Computed values

formula; symmetry; system; theory; remark; result
ordered Mg0.5Cd0.5Se; Cm; p-type carriers; HSE06 + SOC; -; "Seebeck coefficient at 300 K and a carrier concentration of 1e+18 cm⁻³ 528 uV/K; Seebeck coefficient at 300 K and a carrier concentration of 1e+19 cm⁻³ 335 uV/K; Seebeck coefficient at 300 K and a carrier concentration of 1e+20 cm⁻³ 168 uV/K; Seebeck coefficient at 300 K and a carrier concentration of 1e+21 cm⁻³ 50 uV/K"
Hf2Ni2AlSb; I-42d; electrons; HSE06 + SOC; -; "Seebeck coefficient at 900 K and a carrier concentration of 1e+18 cm⁻³ -258 uV/K; Seebeck coefficient at 900 K and a carrier concentration of 1e+19 cm⁻³ -364 uV/K; Seebeck coefficient at 900 K and a carrier concentration of 1e+20 cm⁻³ -270 uV/K; Seebeck coefficient at 900 K and a carrier concentration of 1e+21 cm⁻³ -106 uV/K"
LiNbO3-type LiUO3; -; -; r²SCAN+U and HSE06; -; "ε_∞ 4.33; ionic contribution to the dielectric constant 20.4; index of refraction 2.08; birefringence magnitude 0.067; below-bandgap Fresnel reflectance 0.123; electronic polarizability α_e 8.04 Å³ per formula unit"
antiperovskite Sr3SbN; Pm-3m; at 300 kelvin; r²SCAN+rVV10; -; "third- to second-order force ratio F_3/F_2 in percent at classical thermal displacements 15; percentage contribution of four-phonon processes to the scattering of heat-carrying phonons 15; percentage contribution of tunneling to thermal conductivity 7"
CuFe2F8·2H2O; C2/c; -; hybrid DFT (HSE06); -; "ε_∞ 2.39; index of refraction 1.55; birefringence magnitude 0.020; below-bandgap Fresnel reflectance 0.046; electronic polarizability α_e 13.9 Å³ per formula unit"
CaLa3Ti4O12; Pm; -; PBEsol+U; -; "ε_∞ 5.62; ionic contribution to the dielectric constant 22.4; index of refraction 2.37; birefringence magnitude 0.023; below-bandgap Fresnel reflectance 0.165; electronic polarizability α_e 35.4 Å³ per formula unit"
lanthanum dititanate; C2/m; -; DFT (r2SCAN); without LO-TO splitting; ω_max(Γ) 846 1/cm
molybdenum trioxide; Pc; -; DFT (r2SCAN); signs depend on the cell's orientation; "d33 coefficient for second-harmonic generation 47.8 pm/V; d11 coefficient for second-harmonic generation 35.4 pm/V; d12 coefficient for second-harmonic generation 32.7 pm/V; d32 coefficient for second-harmonic generation 2.92 pm/V; d13 coefficient for second-harmonic generation 2.75 pm/V; d31 coefficient for second-harmonic generation -0.69 pm/V"
ordered CdTe0.25Se0.25S0.5; I-42m; p-type carriers; HSE06 + SOC; -; "Seebeck coefficient at 900 K and a carrier concentration of 1e+18 cm⁻³ 678 uV/K; Seebeck coefficient at 900 K and a carrier concentration of 1e+19 cm⁻³ 481 uV/K; Seebeck coefficient at 900 K and a carrier concentration of 1e+20 cm⁻³ 292 uV/K; Seebeck coefficient at 900 K and a carrier concentration of 1e+21 cm⁻³ 138 uV/K"
Cu2As2O7; C2/c; -; DFT (r2SCAN); without LO-TO splitting; ω_max(Γ) 934 1/cm
6H-CaAlSi; P63/mmc; -; DFT (r2SCAN); -; "averaged Ca self-IFC 64 N/m; averaged Al self-IFC 130 N/m; averaged Si self-IFC 131 N/m"
NaLi2Sb; Fm-3m; -; DFT (r2SCAN); -; "vibrational free energy at 50 K 37 meV atom⁻¹; vibrational free energy at 100 K 34 meV atom⁻¹; vibrational free energy at 200 K 17 meV atom⁻¹; vibrational free energy at 298 K -10 meV atom⁻¹; vibrational free energy at 600 K -135 meV atom⁻¹; vibrational free energy at 1000 K -358 meV atom⁻¹"
SrGeF; R-3m; at 600 kelvin; DFT (r2SCAN); -; "phonon thermal conductivity in the a direction inside one 100 nm grain 2.6 W/m-K; b-axis κ_ph within one 100 nm crystallite 2.6 W/m-K; lattice thermal conductivity κ_L of an individual 100 nm crystallite along the c axis 2.5 W/m-K"
AgGaSnTe4; I-4; -; r²SCAN+rVV10 and r²SCAN; -; "Fröhlich coupling constant α for electrons 0.319; electron polaron binding energy 5.7 meV; electron-polaron mass m_pol 0.40 m_0; valence-band Fröhlich constant 0.323; polaronic binding energy of a hole 5.8 meV; h⁺ polaron eff. mass 0.43 m_0"
ABBF; R3; -; r²SCAN+rVV10 and r²SCAN; -; "maximum longitudinal piezoelectric stress coefficient 0.22 C m⁻²; maximum longitudinal piezoelectric strain constant 6.3 pC/N; largest piezoelectric shear constant d 4.9 pC/N; hydrostatic charge coefficient d_h (absolute value) 6.4 pC/N; largest longitudinal piezoelectric voltage constant 157 mV m/N; max. thickness-mode k² 3.5 %"
ZnV2O6; Pbcn; -; DFT (r2SCAN); -; "rms displacement of Zn along the a axis at 298 K 0.082 Å; RMS atomic displacement (Zn, b axis, 298 K) 0.093 Å; root-mean-square displacement of zinc along the c axis at 298 K 0.076 Å; rms displacement of V along the a axis at 298 K 0.066 Å; RMS atomic displacement (V, b axis, 298 K) 0.066 Å; root-mean-square displacement of vanadium along the c axis at 298 K 0.064 Å"
Gd5Lu3O12; I212121; -; DFT (r2SCAN); -; "vibrational free energy at 50 K 55 meV atom⁻¹; vibrational free energy at 100 K 53 meV atom⁻¹; vibrational free energy at 200 K 42 meV atom⁻¹; vibrational free energy at 298 K 22 meV atom⁻¹; vibrational free energy at 600 K -76 meV atom⁻¹; vibrational free energy at 1000 K -264 meV atom⁻¹"
gallium phosphite; P63/m; at 600 kelvin; DFT (r2SCAN); -; "phonon thermal conductivity in the a direction inside one 100 nm grain 0.93 W/m-K; b-axis κ_ph within one 100 nm crystallite 0.93 W/m-K; lattice thermal conductivity κ_L of an individual 100 nm crystallite along the c axis 2.4 W/m-K"
ordered AuGaSe0.5S1.5; C2; -; DFT (r2SCAN); signs depend on the cell's orientation; "d23 coefficient for second-harmonic generation -30.4 pm/V; d16 coefficient for second-harmonic generation 16.1 pm/V; d22 coefficient for second-harmonic generation -14.7 pm/V; d14 coefficient for second-harmonic generation -13.9 pm/V"
yttrium carbodiimide; C2/m; -; DFT (r2SCAN); -; constant-volume specific heat (Cv, 298 K) 0.597 J/(g K)
ScIn(PO4)2; I-4m2; -; DFT (r2SCAN); -; "per-axis rms displacement of Sc atoms from equilibrium at 0 K 0.040 Å; per-axis rms displacement of In atoms from equilibrium at 0 K 0.032 Å; per-axis rms displacement of P atoms from equilibrium at 0 K 0.038 Å; per-axis rms displacement of O atoms from equilibrium at 0 K 0.055 Å"
ordered Ga0.75Al0.25N; P-43m; at 600 kelvin; DFT (r2SCAN); -; "Λ_median of heat-carrying phonons 120 nm; median speed of heat-carrying phonons 4.3 km s⁻¹; κ-weighted median phonon relaxation time 26 ps"
CsCl-type strontium sulfide; -; n-type conduction; r²SCAN + SOC; -; "Seebeck coefficient at 600 K and a carrier concentration of 1e+18 cm⁻³ -572 uV/K; Seebeck coefficient at 600 K and a carrier concentration of 1e+19 cm⁻³ -375 uV/K; Seebeck coefficient at 600 K and a carrier concentration of 1e+20 cm⁻³ -193 uV/K; Seebeck coefficient at 600 K and a carrier concentration of 1e+21 cm⁻³ -81 uV/K"
strontium molybdate(IV); C2/m; inner-shell 3d5/2 electrons of Sr atoms; r²SCAN+U; -; binding energy E_B (E_VBM = 0) 133.47 eV